Calculated properties

Crystal	Case	Theory	Remark	ε(+4/+2) − E$_{VBM}$, a-Al$_{2}$O$_{3}$ [eV]
V_O with 2 added H near the a-Al$_{2}$O$_{3}$/a-SiO$_{2}$ interface	distance from interface 1 into the amorphous SiO$_{2}$: 0.5 Å	DFT (r2SCAN)	one site in one model; the passivant doesn't stay bonded at the defect; includes a wider rearrangement of the stack; an unsure charge correction; the same calculation in HSE06 missed its lab check	0.76